formula; space group; functional; result
Sc5Cu4Ag; P4/mmm; r²SCAN; "C11 140 GPa; C12 71.3 GPa; C13 73.0 GPa; C33 137 GPa; C44 51.5 GPa; C66 48.9 GPa"
Sc5TiP6; C2/m; r²SCAN; "C44 88.3 GPa; C55 87.9 GPa; C66 73.9 GPa; C15 -19.9 GPa; C25 20.0 GPa; C35 -0.2 GPa"
Pd₆Pt₂Bi; C2/m; r²SCAN; "C11 210 GPa; C12 163 GPa; C13 171 GPa; C22 212 GPa; C23 159 GPa; C33 203 GPa"
huntite-type YFe₃(BO₃)₄; R32; r2SCAN+U; "C11 343 GPa; C12 185 GPa; C13 109 GPa; C33 219 GPa; C44 50.1 GPa; C14 28.8 GPa"
K₄TlCl₅; I4/m; r2SCAN+rVV10; C16 8.8 GPa
Ca3YTi4O12; Pm; r2SCAN+U; "C44 109 GPa; C55 85.8 GPa; C66 97.4 GPa; C15 4.6 GPa; C25 2.8 GPa; C35 -2.6 GPa"
β-SrGe(PO₄)₂; -; r²SCAN; C46 -12.2 GPa
Sr₂Fe(CO₃)F₅; P2₁/c; r2SCAN+U; "C11 98.4 GPa; C12 52.5 GPa; C13 46.8 GPa; C22 79.9 GPa; C23 25.7 GPa; C33 131 GPa"
K₃Al₂As₃; P2₁/m; r2SCAN+rVV10; "C44 7.3 GPa; C55 16.9 GPa; C66 5.8 GPa; C15 -7.4 GPa; C25 3.6 GPa; C35 5.7 GPa"
TiMn₃Co₄; Im-3m; r²SCAN; "C11 296 GPa; C12 133 GPa; C44 127 GPa"
Ba₃As₄O; P2₁/c; r2SCAN+rVV10; C46 -3.8 GPa
Sc4SbTe3; Cmmm; r2SCAN+rVV10; "C11 116 GPa; C12 19.8 GPa; C13 70.9 GPa; C22 165 GPa; C23 21.1 GPa; C33 116 GPa"
HfTiIr; Imma; r²SCAN; "C44 87.0 GPa; C55 101 GPa; C66 80.1 GPa"
Cu₃Ag₂Zn₄; C2/m; r²SCAN; "C44 60.8 GPa; C55 29.2 GPa; C66 62.8 GPa; C15 27.1 GPa; C25 -2.5 GPa; C35 -21.1 GPa"
Ag2CO3; P21/m; r²SCAN; "C11 61.6 GPa; C12 44.1 GPa; C13 56.4 GPa; C22 165 GPa; C23 96.6 GPa; C33 129 GPa"
ScCoGe; P-62m; r²SCAN; "C11 200 GPa; C12 54.4 GPa; C13 91.0 GPa; C33 179 GPa; C44 104 GPa"
Tl₃ZrF₇; R3m; r²SCAN; "C11 51.5 GPa; C12 23.6 GPa; C13 18.5 GPa; C33 59.8 GPa; C44 5.0 GPa; C14 2.6 GPa"
Ni6Zn5Al; P2/m; r²SCAN; C46 22.1 GPa
Nb₁₄AlSn; P4/mmm; r²SCAN; "C11 225 GPa; C12 149 GPa; C13 130 GPa; C33 242 GPa; C44 29.3 GPa; C66 52.2 GPa"
C₅H₁₀N₂O; Cc; r2SCAN+rVV10; "C11 19.5 GPa; C12 8.9 GPa; C13 10.2 GPa; C22 17.0 GPa; C23 9.5 GPa; C33 14.6 GPa"
ScMn₂; Cmcm; r²SCAN; "C44 51.5 GPa; C55 59.3 GPa; C66 56.9 GPa"
BaAsS₃; P2₁/c; r2SCAN+rVV10; "C11 39.5 GPa; C12 20.8 GPa; C13 24.1 GPa; C22 34.3 GPa; C23 24.8 GPa; C33 48.5 GPa"
V₆W₅Mn; Immm; r²SCAN; "C11 334 GPa; C12 149 GPa; C13 182 GPa; C22 385 GPa; C23 132 GPa; C33 322 GPa"
Ba8SrAu4; C2/m; r²SCAN; "C11 24.0 GPa; C12 9.2 GPa; C13 9.0 GPa; C22 23.8 GPa; C23 10.2 GPa; C33 23.2 GPa"